{"formula": "tetragonal TiPd", "sg": "P4/nmm", "xc": "MN15-L", "electronic DOS in a window of about ±0.2 eV centered on the Fermi energy [states/eV per atom]": 0.885, "average Fermi velocity [10⁵ m/s]": 2.779}
{"formula": "trigonal YLuN2", "sg": "P-3m1", "case": "at 4 GPa", "xc": "PBEsol", "power reflection coefficient at 589 nm [%]": 28.97, "refractive index at 589 nm": 2.857, "refractive index at 193 nm": 2.434, "imaginary refractive index (193 nm)": 1.150}
{"formula": "Al4B3P3As4", "sg": "R3m", "xc": "HSE06", "calculated direct gap Eg,dir [eV]": 1.326}
{"formula": "orthorhombic Li8SnSiO8", "sg": "Amm2", "xc": "MACE-MPA-0 (machine-learned potential)", "formation energy from the elements [eV per atom]": -2.21}
{"formula": "trigonal PbMg2Se2Te", "sg": "P3m1", "xc": "PBEsol", "electron band mass [m_e]": 0.25}
{"formula": "rhombohedral TiWCN", "sg": "R3m", "xc": "SevenNet-0 (machine-learned potential)", "remark": "doubtful: it relaxed to a cell whose proportions differ from the given one's by over 8%", "volume [Å3/atom]": 10.1}
{"formula": "triclinic Rb2TeSeS4", "sg": "P1", "case": "-2.4% uniaxial strain along [001]", "xc": "HSE03+SOC", "calculated bandgap energy [eV]": 1.83}
{"formula": "Mn3AsCl2Br", "sg": "Pm", "case": "-1% biaxial strain in the (010) plane", "xc": "SevenNet-0 (machine-learned potential)", "strain energy [meV/atom]": 0.545, "average in-plane stress (tensile positive) [GPa]": -0.291}
{"formula": "YGa3", "sg": "I4/mmm", "xc": "r2SCAN", "ρ [g/cm^3]": 6.334, "mean distance to the closest neighbouring atom [angstrom]": 2.788, "lattice constant a [angstrom]": 7.385, "lattice parameter c [angstrom]": 11.46, "average distance from the Ga site to its 5 nearest neighbors [angstrom]": 2.745}
{"formula": "triclinic C8H8N18O8", "sg": "P-1", "case": "+2% biaxial strain in the (001) plane", "xc": "HSE06+D3", "d_max from O to its first coordination shell [angstrom]": 1.225, "εzz (z normal to the (001) plane) [%]": -1.417}
{"formula": "MnAu8Cu2", "sg": "C2/m", "case": "+1.5% biaxial strain in the (100) plane, other dimensions held", "xc": "PBEsol", "mean distance to the closest neighbouring atom [angstrom]": 2.732, "shortest Au–neighbor distance in the first coordination shell [angstrom]": 2.704, "d_max from Au to its first coordination shell [angstrom]": 3.066}
{"formula": "orthorhombic PdSe2", "sg": "Pnnm", "xc": "HSE06", "electronic DOS in a window of about ±0.2 eV centered on the Fermi energy [states/eV per atom]": 0.400}
{"formula": "hexagonal CeCu3B2", "sg": "P6/mmm", "xc": "PBEsol", "ρ [g/cm^3]": 8.197, "mean distance to the closest neighbouring atom [angstrom]": 2.230, "lattice constant a [angstrom]": 5.381, "lattice parameter c [angstrom]": 2.846, "average distance from the Cu site to its 4 nearest neighbors [angstrom]": 2.107}
{"formula": "tetragonal Rb2SnBr2I2", "sg": "I4/mmm", "xc": "HSEsol", "electron band mass [m_e]": 0.19}
{"formula": "hexagonal Ti3Pd2PtIn3", "sg": "P-62m", "case": "+3.6% uniaxial strain along [0001]", "xc": "PBEsol", "volume [Å3/atom]": 17.4}
{"formula": "orthorhombic Nb3HfO8", "sg": "Pmmm", "case": "+1% uniaxial strain along [100]", "xc": "r2SCAN", "lattice constant a [angstrom]": 3.051, "lattice constant b [angstrom]": 6.843, "lattice parameter c [angstrom]": 6.915, "ρ [g/cm^3]": 6.731, "mean distance to the closest neighbouring atom [angstrom]": 2.032, "shortest Hf–neighbor distance in the first coordination shell [angstrom]": 2.058}